Calculated properties

amorphous GaZnO_x (Ga/Zn = 1/1), Ga atom (bonded to 4 O; 3.64 Å from the defect) at an O vacancy with one H 4.0 Å away (charge -1; as H on metal; the missing O was bonded to 2 Ga and 2 Zn; the metals nearest to the vacant site are Ga at 1.3 Å, Zn at 1.8 Å, Zn at 2.1 Å, Zn at 3.2 Å and Zn at 3.4 Å) by DFT (r2SCAN) (remark: not checked against measurements; a learned potential made the glass; metals trap two of the electrons; without the cell's charged background, about 0.2 eV higher per unit of positive charge; with the core hole its sign may differ) -> initial-state Ga 1s binding-energy shift (relative to its element's mean in the defect-free film) -0.18 eV, initial-state Ga 1s binding-energy shift (relative to the same atom without the defect) -0.10 eV
amorphous In-Ga oxide (In:Ga = 2:1), Ga atom (bonded to 4 O; 3.94 Å from the defect) at an O vacancy (charge +2; the missing O was bonded to 4 In; nearest metals In at 1.8 Å, In at 2.3 Å, In at 2.5 Å, In at 2.8 Å and Ga at 3.5 Å) by DFT (r2SCAN) (remark: not checked against measurements; a learned potential made the glass; includes a lasting rearrangement of the glass; without the cell's charged background, about 0.2 eV higher per unit of positive charge; with the core hole its sign may differ) -> initial-state Ga 1s binding-energy shift (relative to its element's mean in the defect-free film) -0.42 eV, initial-state Ga 1s binding-energy shift (relative to the same atom without the defect) 0.08 eV
amorphous GaZnO_x (Ga/Zn = 2/1), Ga atom (bonded to 4 O; to 5 O without the defect; 2.44 Å from the defect) at interstitial H (charge +1; as a hydroxyl; nearest metals Ga at 2.4 Å, Ga at 2.6 Å, Zn at 2.6 Å, Ga at 2.6 Å and Zn at 3.2 Å) by DFT (r2SCAN) (remark: not checked against measurements; a learned potential made the glass; without the cell's charged background, about 0.2 eV higher per unit of positive charge; with the core hole its sign may differ) -> initial-state Ga 1s binding-energy shift (relative to its element's mean in the defect-free film) 0.34 eV, initial-state Ga 1s binding-energy shift (relative to the same atom without the defect) 0.29 eV
amorphous Ga2O3, Ga atom (bonded to 4 O; 3.55 Å from the defect) at an O vacancy (charge 0; the missing O was bonded to 3 Ga; nearest metals Ga at 1.4 Å, Ga at 1.7 Å, Ga at 2.5 Å, Ga at 3.3 Å and Ga at 3.4 Å) by DFT (r2SCAN) (remark: not checked against measurements; a learned potential made the glass; with the core hole its sign may differ) -> initial-state Ga 1s binding-energy shift (relative to its element's mean in the defect-free film) 0.28 eV, initial-state Ga 1s binding-energy shift (relative to the same atom without the defect) 0.12 eV
amorphous In-Ga-Zn-O (In:Ga:Zn = 1:4:1), Ga atom (bonded to 5 O; to 4 O without the defect; 2.28 Å from the defect) at interstitial H (charge +1; as a hydroxyl; nearest metals Ga at 2.3 Å, In at 2.5 Å, In at 2.5 Å, Ga at 2.6 Å and Ga at 2.8 Å) by DFT (r2SCAN) (remark: not checked against measurements; a learned potential made the glass; without the cell's charged background, about 0.2 eV higher per unit of positive charge; with the core hole its sign may differ) -> initial-state Ga 1s binding-energy shift (relative to its element's mean in the defect-free film) 0.23 eV, initial-state Ga 1s binding-energy shift (relative to the same atom without the defect) 0.38 eV
amorphous GaZnO_x (Ga/Zn = 1/2), Ga atom (bonded to 4 O; 3.74 Å from the defect) at an O vacancy (charge 0; the missing O was bonded to 1 Ga and 3 Zn; nearest metals Ga at 1.4 Å, Zn at 2.0 Å, Zn at 2.4 Å, Zn at 2.5 Å and Ga at 3.4 Å) by DFT (r2SCAN) (remark: not checked against measurements; a learned potential made the glass; includes a lasting rearrangement of the glass; with the core hole its sign may differ) -> initial-state Ga 1s binding-energy shift (relative to its element's mean in the defect-free film) 0.12 eV, initial-state Ga 1s binding-energy shift (relative to the same atom without the defect) -0.17 eV
amorphous GaZnO_x (Ga/Zn = 5/1), Ga atom (bonded to 4 O; 3.91 Å from the defect) at interstitial H (charge +1; as a hydroxyl; nearest metals Ga at 2.3 Å, Ga at 2.4 Å, Ga at 2.6 Å, Zn at 2.6 Å and Ga at 3.1 Å) by DFT (r2SCAN) (remark: not checked against measurements; a learned potential made the glass; without the cell's charged background, about 0.2 eV higher per unit of positive charge; with the core hole its sign may differ) -> initial-state Ga 1s binding-energy shift (relative to its element's mean in the defect-free film) 0.03 eV, initial-state Ga 1s binding-energy shift (relative to the same atom without the defect) 0.05 eV
amorphous InGaO_x (In/Ga = 1/5), Ga atom (bonded to 5 O; to 4 O without the defect; 2.48 Å from the defect) at interstitial H (charge -1; as a hydroxyl; nearest metals Ga at 2.4 Å, Ga at 2.5 Å, In at 2.6 Å, Ga at 3.0 Å and Ga at 3.1 Å) by DFT (r2SCAN) (remark: not checked against measurements; a learned potential made the glass; metals trap two of the electrons, and in HSE06 such forms are almost never as stable as charge +1; without the cell's charged background, about 0.2 eV higher per unit of positive charge; with the core hole its sign may differ) -> initial-state Ga 1s binding-energy shift (relative to its element's mean in the defect-free film) 0.17 eV, initial-state Ga 1s binding-energy shift (relative to the same atom without the defect) -0.39 eV